First-principles data

nitrided SiO2 on the polar faces of 4H-SiC, C atom (bonded to 3 Si at 1.80 to 1.82 Å; 1.9 Å from the defect's centre; 3.4 Å into the 4H-SiC from the interface at the C face (000-1) of 4H-SiC) at interstitial H (charge -1; 2.1 Å into the 4H-SiC from the interface at the C face (000-1) of 4H-SiC) in a stack by DFT-HSE06 (remark: one small model of the interface) => ground-state IAO charge of C -1.21 e